{"compound": "the reaction CCH2CCHCHCC* → CCHCHCC* + CH2C* on Ir(100)", "method": "harmonic transition-state theory on RPBE//rev-vdW-DF2", "remark": "the barrier may be too low, as DFT didn't follow the whole path", "log10(kf/s⁻¹) at 200 °C": 2.9, "log10(kf/s⁻¹) at 300 °C": 4.9, "log10(kf/s⁻¹) at 400 °C": 6.2, "lg(k_rev/s⁻¹) at 300 °C, site-normalised, unit coverages": 5.2}